Computed values

capacitor stack at 0 V (film: wurtzite Al0.75Sc0.25N (0001), both electrodes: B-terminated ZrB2 (0001)), 8 cation planes thick, ordered alloy with zigzag chains of the rarer cation, AlB2-type ZrB2 strained to fit the film, abrupt single-domain model; PBEsol on r2SCAN+rVV10 geometries (remark: the same calculation in HSE06 missed its lab check); electron Schottky barrier height with polarization pointing away from the interface: 1.43 eV; electron Schottky barrier height with polarization pointing toward the interface: 2.55 eV; hole Schottky barrier height with polarization pointing away from the interface: 2.32 eV; hole injection barrier at the electrode to which the polarization points: 1.21 eV
amorphous indium gallium zinc oxide with an atomic ratio of In:Ga:Zn = 2:1:1, Ga atom (with a share of the trapped electrons; neighbours O at 1.84, 1.87 and 1.93 Å; nearest metal In at 2.81 Å; 1.62 Å from the defect) at an O vacancy (charge 0; the missing O was bonded to 2 In and 1 Ga; nearest metals Ga at 1.6 Å, In at 1.9 Å, In at 2.6 Å, Zn at 2.7 Å and Zn at 2.9 Å); HSE06 on r2SCAN geometries (remark: such values missed their lab check; a learned potential made the glass); ⁷¹Ga NMR quadrupolar coupling parameter C_Q: 14.4 MHz; ηQ: 0.83